DFT results

Within derived from the RPA on formation and cohesion (on r2SCAN's orbitals), hexagonal lanthanum yttrium hydride (LaY2H6) (space group P-62m) is found to have a RPA formation energy per H atom of -0.70 eV. orthorhombic yttrium scandium hydride (Y2ScH6) (space group Immm) was studied in derived from the RPA on formation and cohesion (on r2SCAN's orbitals), where its RPA formation energy per H atom equals -1.08 eV. Within derived from the RPA on formation and cohesion (on r2SCAN's orbitals), Cs2PtH6 (space group Fm-3m) is found to have a RPA formation energy per H atom of -0.59 eV.